Calculated properties

- Al3As3InP (space group #38), neutral vacant As site (Va_As) (next to 3 Al and 1 In), 32-atom supercell: DFT (PBEsol) (remark: doubtful: the moment doesn't fit the electron count, so bands are partly filled on this k-mesh) net magnetic moment of the simulation cell (spin only) 0.889 μB, maximum spin magnetic moment on a single atom 0.064 μB
- C2NbTa (space group #166), W atom occupying a Nb lattice site (W_Nb), site fraction 1/7: r2SCAN meta-GGA density of states N(E) averaged over approximately EF ± 0.4 eV 0.332 states/eV per atom
- Mo5W (space group #12), (100) slab, 3.8 Å thick film: DFT (PBEsol) density of states N(E) averaged over approximately EF ± 0.2 eV 1.236 states/eV per atom
- GaNaSe2 (space group #140), neutral vacant Se site (Va_Se), 32-atom supercell, elemental reference states: rSCAN (remark: doubtful: it includes the strain energy of another functional's geometry) defect formation enthalpy ΔHf 2.82 eV
- antifluorite potassium selenide, (111) slab, 12.9 Å thick film: DFT (PBE) IP 3.36 eV
- rutile GeO2 (space group P42/mnm), (001) surface, 7.3 Å film: DFT (PBEsol) (remark: doubtful: it includes the strain energy of another functional's geometry) surface formation energy 2.47 J/m^2
- zirconia (ZrO2) (space group #137), Nb atom occupying a Zr lattice site (Nb_Zr), site fraction 1/8: SCAN (remark: doubtful: it includes the strain energy of another functional's geometry) substitution energy 3.82 eV
- spinel magnesium orthosilicate, neutral vacant Mg site (Va_Mg), 28-atom supercell, elemental reference states: MACE-MPA-0 (machine-learned potential) defect formation enthalpy ΔHf 7.33 eV
- C5HfTa3W (space group #8), neutral vacant C site (Va_C) (site 3 of 5), 30-atom supercell: DFT (PBE) average displacement of first-nearest-neighbor atoms away from the defect site 0.095 Å, largest displacement of a host atom 0.110 Å
- M'-type gadolinium tantalate, Zr atom occupying a Ta lattice site (Zr_Ta), site fraction 1/4: DFT (PBEsol) unit-cell parameter a 5.182 Å, lattice constant b 5.454 Å, unit cell dimension c 5.340 Å, mean dopant–neighbour distance over the 6 closest atoms 2.118 Å, ΔV_atom/V_atom 0.348 %
- BrIKRb (space group #160), Te atom occupying a Br lattice site (Te_Br), site fraction 1/7: HSE06 hybrid DFT computed largest spacing between adjacent energy levels near the Fermi level 2.775 eV, computed highest occupied to lowest unoccupied eigenvalue gap 1.361 eV, net magnetic moment of the simulation cell (spin only) 1 μB, maximum spin magnetic moment on a single atom 0.469 μB
- I8MgZn3 (space group #164): PET-MAD-S 1.6+D3(BJ) (machine-learned potential) mean atomic volume 32.0 Å³ per atom